crystal, symmetry, method, remark, ΔHf [eV/atom]
TaSe₂H, "R3m, #160", LAK, doubtful: it includes the strain energy of another functional's geometry, -0.7
Al₈Ir₂Ge, "C2/m, #12", mBEEF, doubtful: it includes the strain energy of another functional's geometry, -0.5
Mn₂Li₁₄O₉, "P-3, #147", HSE06, doubtful: it includes the strain energy of another functional's geometry, -1.9
Sn₂BaTe₃, "P-3m1, #164", OFR2, doubtful: it includes the strain energy of another functional's geometry, -0.8
Mo₂TaBC, "Pmc2₁, #26", TM, -, -0.2
InZn₂Au₂, "P4/mbm, #127", HSE06, doubtful: it includes the strain energy of another functional's geometry, -0.2
TlMgCsCl₆, "P312, #149", LDA, doubtful: it includes the strain energy of another functional's geometry, -1.6
Sn₃CuBa, "I4mm, #107", vdW-DF2, doubtful: it includes the strain energy of another functional's geometry, -0.2
GaNb, "I4₁/amd, #141", SOGGA, doubtful: it includes the strain energy of another functional's geometry, -0.4
CaAl3Ge, P1, r²SCAN-L, -, -0.3
Sn₅GaMg₄, "P4/mmm, #123", r2SCAN, -, 0.0
AuAgS₂, "P2₁/c, #14", r2SCAN, -, -0.1
PbCs₂F₆, "P-3m1, #164", PET-MAD-S 1.6 (machine-learned potential), -, -2.7
Zn₂Pt₂Ba, "I4/mmm, #139", AM05, doubtful: it includes the strain energy of another functional's geometry, -0.5
Ta2NbVO10, P-4m2, HSE06, -, -2.8
Hf₂AgLiSc₂Se₈, "Imm2, #44", LAK, doubtful: it includes the strain energy of another functional's geometry, -1.5
Ga₂Y₄O, "I4/mmm, #139", LDA, doubtful: it includes the strain energy of another functional's geometry, -1.3
HfZr3TiN5, I4mm, r2SCAN, -, -1.9
Bi₂SnHg, "R-3m, #166", r2SCAN, -, 0.1
AlGaBaS₄, "P4/nbm, #125", r2SCAN, -, -1.6
Sn₂Cu, "Fm-3m, #225", LDA, doubtful: it includes the strain energy of another functional's geometry, 0.0
Zn₃PtY₃Si₂, "P-62m, #189", PBEsol, -, -0.8
CuRbTe₃, "C2/c, #15", vdW-DF3-opt2, doubtful: it includes the strain energy of another functional's geometry, -0.3
YbIr2, Fd-3m, SevenNet-l3i5 (machine-learned potential), -, -0.6
FeRuPd2Ni4B4, Amm2, BEEF-vdW, doubtful: it includes the strain energy of another functional's geometry, -0.1
Bi₇In₈P, "Imm2, #44", PBEsol, -, 0.1
Sn₇GeTe₈, "Cm, #8", LDA, doubtful: it includes the strain energy of another functional's geometry, -0.2
Mo₆FeVB₈, "Cm, #8", PET-OMat-S (machine-learned potential), -, -0.5
Ga₂Au₈Sb, "C2/m, #12", HSE06, -, 0.0
Ni₄Co₄Ti, "I4/mmm, #139", r2SCAN, doubtful: it includes the strain energy of another functional's geometry, -0.1
Ga₄V₂Er, "I4/mmm, #139", r2SCAN, doubtful: it includes the strain energy of another functional's geometry, -0.5
Ag₄ScY, "P4/mmm, #123", optB86b-vdW, doubtful: it includes the strain energy of another functional's geometry, -0.3